NbAl₃ [I4/mmm], sulfur trapped by the aluminum vacancy, most stable Al vacancy site, S with 4 Nb and 8 Al neighbors
functional: r2SCAN
vibrational energy ħω of S in the fixed host (lowest of three modes): 19 meV
vibrational energy ħω of S in the fixed host (middle of three modes): 30 meV
vibrational energy ħω of S in the fixed host (highest of three modes): 30 meV

TiC [Fm3̄m], Sᵢ center, most stable site, S replaces C and kicks it off its lattice site, S bonded to 6 Ti, displaced C off-lattice
functional: r2SCAN
vibrational energy ħω of S in the fixed host (lowest of three modes): 51 meV
vibrational energy ħω of S in the fixed host (middle of three modes): 54 meV
vibrational energy ħω of S in the fixed host (highest of three modes): 54 meV